Calculated properties

* Ga4Pd3Y in P4/mmm, Si_Ga, 1 in every 16 substituted: DFT (PBEsol) substitution energy -0.04 eV
* CBTSe in Ama2, Pb_Sn, 1 in every 4 substituted: HSE12s calculated gap between filled and empty levels 1.398 eV
* Ba4SbI5 in C2/m: DFT (PBEsol) calculated smallest direct gap 1.299 eV
* Mn2MgO8 in P-3m1, two-dimensional (2D) nanosheet, 2-layer: r²SCAN+D3(BJ) ionization energy 8.75 eV
* Pt2PdB in Cmcm, (100) surface, 8.4 Å film: HSE06 hybrid DFT density of states within about 0.2 eV of the Fermi level 0.397 states/eV per atom
* lithium hexafluorozirconate in P-31m, (11-20) surface, 5.0 Å thick film: r2SCAN meta-GGA calculated smallest direct gap 7.093 eV
* In7Ag4Au in Amm2, neutral V_Ag, 24-atom host supercell: DFT (PBEsol) density of states within about 0.4 eV of the Fermi level 0.391 states/eV per atom
* Pb5SnS3Se3 in P3m1: M06-SX calculated widest gap near the Fermi level 0.714 eV, calculated gap between filled and empty levels 0.714 eV
* Ni2CoW3Ti6 in Cmmm: DFT (PBEsol) volume 14.3 Å³/atom
* Ir2VNb4Zr in P-4m2: r2SCAN meta-GGA density 11.02 g/cm³, mean distance to the nearest neighbour 2.630 Å, lattice constant a 5.141 Å, lattice constant c 5.119 Å, mean distance from Nb to its 14 nearest neighbours 2.983 Å, mean distance from V to its 14 nearest neighbours 2.978 Å
* Ag4Sc3Ge2 in P31m, neutral Ag_i, 27-atom host supercell: OFR2 density of states within about 0.4 eV of the Fermi level 0.405 states/eV per atom
* Mo2Ti4Si5 in C2/c, Ga_Si (next to 4 Mo, 2 Si and 4 Ti), 1 in every 20 substituted: HSE06 hybrid DFT density of states within about 0.4 eV of the Fermi level 0.305 states/eV per atom